compound & system & theory & remark & result \\
\hline
HCOOH(ads) → HCO(ads) + OH(ads) on Ru(10-15) at an acac precoverage of 1.8 nm⁻² & 1.69 nm² cell, acac: acetylacetonate & optB88-vdW//rev-vdW-DF2 & not checked against measurements & reaction energy for separately adsorbed reactants and products -0.96 eV \\
glassy ZrO$_2$ & reaction Zr-O + H2S → Zr-SH + H-O of one molecule with one Zr-O bond, single 2.23 Å bond chosen for low E$_{TS}$, 6 O around the attacked Zr and 4 Zr around the leaving O, whose other bonds make 96°, 100° and 121° with this one & PBE0-D3(BJ) on r2SCAN+rVV10 geometries & the same calculation in r2SCAN+rVV10 missed its lab check on reaction energies; a learned potential made the glass; other bonds change too; the search is unsure in glasses with a metal; the attacked bond doesn't fully break & ΔE$_{rxn}$ (vs. free molecule + empty glass, negative = favourable) 0.14 eV \\
bare AlN(0001)-2×2 surface with Al adatoms & reaction AlCl3(g) → AlCl2* + Cl* (dissociative adsorption; AlCl2 goes to the Al adatom and Cl to the Al rest atom) at an adatom and the nearest rest atom (bare Al and bare Al), cell cross-section 1.00 nm² parallel to the surface & rev-vdW-DF2//r2SCAN+rVV10 & not checked against measurements; one fragment hasn't reached its own site; other bonds change too & ΔE$_{rxn}$ from the separated reactants to the product -3.08 eV \\
α-cristobalite SiO2(101) with 4.9 single silanols per nm² & reaction O-InEt2* + NH3 → O-InEt(NH2)* + C2H6 (co-reactant's ligand exchange; following O-H* + InEt3 → O-InEt2* + C2H6; the grafted In is bonded to one O and one OH of the surface), 1.63 nm² cell & HSE06-D3(BJ)//r2SCAN+rVV10 with a CCSD(T) cluster correction & not checked against measurements & energy of reaction ΔE$_r$ (reactants and products both separated) -0.59 eV; energy change on going from infinitely separated reactants to surface-bound products, before any desorb -0.83 eV; volatile by-product desorption energy 0.25 eV \\
the reaction SiH3CH2CHCH2* → SiH2CH2CHCH2* + H* on Ni/Si-terminated NiSi(010) (axes b < a < c) & - & rev-vdW-DF2 & not checked against measurements & reaction energy for separately adsorbed reactants and products -0.35 eV \\
amorphous fluorinated silicon oxide (SiOF) with 7 at.% fluorine (simulation cell Si$_{36}$F$_8$O$_{68}$) & reaction Si-F + H2S → Si-SH + HF of one molecule with one Si-F bond, single representative bond, r = 1.58 Å, attacked Si: r(Si-F) = 1.58 Å, r(Si-O) = 1.60/1.62/1.62 Å, leaving F: bound to 1 Si & r2SCAN+rVV10 & this method missed its lab check on reaction energies; the glass is a bond-switching model & ΔE$_r$ (free gas + empty glass → reacted glass + free gaseous byproduct, < 0 if favorable) 1.07 eV \\
BPSG oxide with atomic ratios B/Si = 3/14 and P/Si = 2/14 (simulation cell Si$_{28}$B$_6$P$_4$O$_{75}$) & reaction P-O + H2S → P-SH + H-O of one molecule with one P-O bond, reacting bond 1.57 Å long, chosen for low transition-state and product energies, attacked atom P bonded to 4 O, leaving atom O bonded to 1 P and 1 Si, angle 151° to the bond & rev-vdW-DF2 on r2SCAN+rVV10 geometries & the same calculation in r2SCAN+rVV10 missed its lab check on reaction energies; the glass is a bond-switching model & ΔE$_{rxn}$ (vs. free molecule + empty glass, negative = favourable) -0.05 eV \\
elementary step NH$_3$* + I* ⟶ NH$_2$* + HI* on I-precovered Mo(321) at 6.3 I per nm² & 1.11 nm² of surface per periodic cell & RPBE//rev-vdW-DF2 & not checked against measurements; an adsorbed state may be short-lived & reaction energy for separately adsorbed reactants and products 1.23 eV \\